Computed values

Crystal  Space group  Case  Theory  Remark  Result
Cu-Al compound CuAl2  I4/mcm  unsupported 0.8-nm-thick nanosheet with (100) faces, made, 8 atomic layers, both faces Al-terminated and cut 1.09 Å above the next Al layer, with 3.5 N atoms/nm² adsorbed in an ordered layer on the top face, 300 K, current along [001], by projection on atomic spheres  r2SCAN meta-GGA  partly reconstructed from the ideal cut  fraction of the ballistic conductance carried by the adsorbed N atoms 5.3 %; fraction of the ballistic conductance carried by layer 1 from the top (Al) 6.6 %; fraction of the ballistic conductance carried by layer 2 from the top (Al) 6.2 %; fraction of the ballistic conductance carried by layer 3 from the top (Cu) 20.5 %; fraction of the ballistic conductance carried by layer 4 from the top (Al) 7.8 %; fraction of the ballistic conductance carried by layer 5 from the top (Al) 8.9 %
Ti-Al compound TiAl  P4/mmm  unsupported 3.01-nm-thick nanosheet with (111) faces, made, indices of the four-atom cell, 13 atomic layers, 300 K, current along [1-10], by projection on atomic spheres  r2SCAN meta-GGA  magnetic here, unlike the bulk, perhaps spuriously; functionals differ widely on its moments  ballistic conductance projected onto layer 1 from the top (Al + Ti), normalized to the total 5.5 %; ballistic conductance projected onto layer 2 from the top (Al + Ti), normalized to the total 7.7 %; ballistic conductance projected onto layer 3 from the top (Al + Ti), normalized to the total 7.8 %; ballistic conductance projected onto layer 4 from the top (Al + Ti), normalized to the total 8.0 %; ballistic conductance projected onto layer 5 from the top (Al + Ti), normalized to the total 8.3 %; ballistic conductance projected onto layer 6 from the top (Al + Ti), normalized to the total 8.4 %
CoSi  P213  free-standing 0.62 nm thick (110) film, 12 atomic layers, both faces Si-terminated and cut 0.58 Å above the next Co/Si layer, with 3.7 N atoms/nm² adsorbed in an ordered layer on the top face, 300 K, current along [001], by projection on atomic spheres  r2SCAN meta-GGA  magnetic here, unlike the bulk, perhaps spuriously; functionals differ widely on its moments; the adsorbed layer is unstable against desorbing as molecules  fraction of the ballistic conductance carried by layer 6 from the top (Si) 1.2 %; fraction of the ballistic conductance carried by layer 7 from the top (Si) 1.0 %; ballistic conductance projected onto layer 8 from the top (Co + Si), normalized to the total 10.1 %; fraction of the ballistic conductance carried by layer 9 from the top (Co) 10.7 %; fraction of the ballistic conductance carried by layer 10 from the top (Co) 6.4 %; ballistic conductance projected onto layer 11 from the top (Co + Si), normalized to the total 19.5 %
TaN  Fm-3m  free-standing 1.1 nm thick (100) film, 5 atomic layers, 300 K, current along [011], by projection on atomic spheres  r2SCAN meta-GGA  -  ballistic conductance projected onto layer 1 from the top (Ta + N), normalized to the total 20.3 %; ballistic conductance projected onto layer 2 from the top (Ta + N), normalized to the total 21.1 %; ballistic conductance projected onto layer 3 from the top (Ta + N), normalized to the total 18.9 %; ballistic conductance projected onto layer 4 from the top (Ta + N), normalized to the total 18.9 %; ballistic conductance projected onto layer 5 from the top (Ta + N), normalized to the total 20.7 %
TaSi2  P6222  free-standing 0.43 nm thick (10-11) film, 11 atomic layers, both faces Si-terminated and cut 0.67 Å above the next Si layer, 300 K, current along [1-210], by projection on atomic spheres  r2SCAN meta-GGA  magnetic here, unlike the bulk, perhaps spuriously; functionals differ widely on its moments; very sensitive to the Fermi level  fraction of the ballistic conductance carried by layer 7 from the top (Ta) 23.1 %; fraction of the ballistic conductance carried by layer 8 from the top (Si) 3.2 %; fraction of the ballistic conductance carried by layer 9 from the top (Si) 3.6 %; fraction of the ballistic conductance carried by layer 10 from the top (Si) 5.2 %; fraction of the ballistic conductance carried by layer 11 from the top (Si) 3.5 %
hafnium silicide HfSi2  Cmcm  unsupported 1.18-nm-thick nanosheet with (110) faces, made, 20 atomic layers, both faces Si-terminated and cut 0.38 Å above the next Si layer, 300 K, current along [001], by projection on atomic spheres  r2SCAN meta-GGA  -  fraction of the ballistic conductance carried by layer 1 from the top (Si) 7.0 %; fraction of the ballistic conductance carried by layer 2 from the top (Si) 4.4 %; fraction of the ballistic conductance carried by layer 3 from the top (Si) 5.8 %; fraction of the ballistic conductance carried by layer 4 from the top (Hf) 9.0 %; fraction of the ballistic conductance carried by layer 5 from the top (Hf) 10.1 %; fraction of the ballistic conductance carried by layer 6 from the top (Si) 2.3 %
zirconium silicide ZrSi2  Cmcm  unsupported 2.48-nm-thick nanosheet with (010) faces, made, 16 atomic layers, both faces Si-terminated and cut 2.14 Å above the next Zr layer, 300 K, current along [001], by projection on atomic spheres  r2SCAN meta-GGA  -  fraction of the ballistic conductance carried by layer 1 from the top (Si) 15.3 %; fraction of the ballistic conductance carried by layer 2 from the top (Zr) 13.6 %; fraction of the ballistic conductance carried by layer 3 from the top (Si) 2.1 %; fraction of the ballistic conductance carried by layer 4 from the top (Si) 1.6 %; fraction of the ballistic conductance carried by layer 5 from the top (Zr) 6.9 %; fraction of the ballistic conductance carried by layer 6 from the top (Si) 2.4 %
Cu3Al  Pmmn  free-standing 0.89 nm thick (001) film, with the a axis shorter than b, 8 atomic layers, both faces Al/Cu-terminated and cut 0.77 Å above the next Cu layer, 300 K, current along [100], by projection on atomic spheres  r2SCAN meta-GGA  -  ballistic conductance projected onto layer 1 from the top (Al + Cu), normalized to the total 10.0 %; fraction of the ballistic conductance carried by layer 2 from the top (Cu) 15.9 %; fraction of the ballistic conductance carried by layer 3 from the top (Cu) 14.2 %; ballistic conductance projected onto layer 4 from the top (Al + Cu), normalized to the total 9.8 %